When the lithium lutetium ruthenium hydride LiLuRuH$_6$ (F-43m) is calculated with r2SCAN, the computed energy gap is 3.11 eV. We ran HSE06 on tetragonal Na2TlAsSe4 (I-42m) and found that its computed energy gap is 2.31 eV. We ran SCAN+rVV10 on the barium platinum gold antimonide Ba$_3$PtAu$_2$Sb$_3$ (R32) (on the lattice of Ba3PtAu2As3) and found that its computed energy gap is 0.00 eV. We ran r2SCAN on the platinum cobalt silicide PtCoSi (F-43m) and found that its computed energy gap is 0.00 eV. We ran HSE06 on Hf$_2$SnSSe$_5$ (P3m1) and found that its computed energy gap is 1.08 eV. We ran HISS on In$_2$Ga$_2$AsP$_2$Sb (P2) (+1% biaxial strain in the (100) plane) and found that its computed energy gap is 0.88 eV. When the Mg-Ag-Cu compound MgAgCu$_2$ (P4/mmm) (on the lattice of MgRhCu2) is calculated with WC, the computed energy gap is 0.00 eV. We ran HISS on the Sr-Mg-Zn compound SrMgZn$_2$ (R-3m) and found that its computed energy gap is 0.00 eV. We ran r²SCAN+SOC on TiCuZnAl (F-43m) and found that its computed energy gap is 0.00 eV. When Lu3CuO6 (P-1) (+1% uniaxial strain along [100]) is calculated with r²SCAN+D4, the computed energy gap is 0.66 eV. When K$_2$NaPO$_4$ (I-4) is calculated with PBEsol, the computed energy gap is 4.14 eV. When the Ta-Au compound Ta$_5$Au (P2/m) is calculated with HSE06, the computed energy gap is 0.00 eV.